DFT results

an isolated pair of neutral Mn and Te atoms, lowest electronic state found, relative to the separate atoms
functional: scalar-relativistic Hartree-Fock
remark: not checked against measurements
interaction potential at an internuclear distance of 2.2 Å: 0.345 eV

zinc-blende gallium phosphide, point defect V_Ga, charge -1, spin 1, about C3v symmetry, nucleus: Ga with 4 P at 2.36 to 2.39 Å, 2.36 Å from the atom with the most spin, mean of 6 alike
functional: PBEsol on HSE06 geometries
N↑ − N↓ in the atom's Voronoi cell: 0.019 electrons

amorphous mixed oxide of indium, gallium and zinc in the atomic proportions 1:1:2, Ga atom (bonded to 6 O at 1.89 to 2.12 Å), sample 6, generated by quenching, no defect introduced
functional: r2SCAN
remark: such values missed their lab check; a learned potential made the glass
NQCC C_Q for Ga-71: 11.5 MHz
quadrupolar asymmetry parameter ηQ: 0.56

Ti3AlC in Pm-3m, r2SCAN structure
functional: HSE06
remark: the lattice has imaginary phonons at 295 K in one or more functionals
average Fermi velocity: 4.22 ×10⁵ m/s

gas-phase ion-pair formation e⁻ + SiF2(OtBu) → SiF(OtBu)⁺ + F⁻ + e⁻
functional: ωB97M-V//ωB97X-D3(BJ)
remark: not checked against measurements
Eth (thermochemical, 0 K): 10.11 eV

gas-phase reaction GaMe2(OiPr) → GaMe2 + OiPr
functional: ωB97M-V//PBE0-D3(BJ)
remark: not checked against measurements
bond dissociation enthalpy at 298 K: 401.0 kJ mol⁻¹
G(products) − G(reactants) at 298 K and 1 bar: 349 kJ mol⁻¹
G(products) − G(reactants) at 500 K and 1 bar: 311 kJ mol⁻¹
G(products) − G(reactants) at 700 K and 1 bar: 273 kJ mol⁻¹

dissociation of an isolated PFCl2 molecule into PCl2 and F⁻ upon capture of a free electron
functional: r2SCAN-D4//ωB97X-D3(BJ)
remark: not checked against measurements
Eth (thermochemical, 0 K): 1.62 eV

polar orthorhombic (Pca21) ZrO2 with La on 6.25% of the cation sites and Nb on 6.25% of the cation sites, (001) film at +2% biaxial strain, one quasi-random Zr28La2Nb2O64 cell, single domain, axis 1 the long one and 3 along the polarization as counted from fluorite
functional: r2SCAN
remark: not checked against measurements
C11: 89 GPa
C22: 306 GPa
C33: 316 GPa
C23: 89 GPa
C13: 16 GPa
C12: 4 GPa